First-principles data

We ran r2SCAN with HSE06 band edges on Ta2B in contact with Si(100) (remark: this method failed its lab check) and found that its electron barrier is 0.33 eV and its hole barrier is 0.79 eV.
When hexagonal LaZn5(0001) deposited on rhombohedral RhF3(01-12) is calculated with r2SCAN+rVV10, the shortest distance across is 2.24 Å and the interface dipole is -3.81 eV.